{"formula": "low-density non-crystalline InGaZnO4 (mass density 4.75 g/cm³)", "case": "Zn atom (bonded to 4 O at 1.91 to 2.07 Å), non-defective cell, melt-quench realization 1", "xc": "r2SCAN", "remark": "such values missed their lab check; a learned potential made the glass", "⁶⁷Zn NMR quadrupolar coupling parameter C_Q [MHz]": -11.9, "EFG tensor asymmetry": 0.64}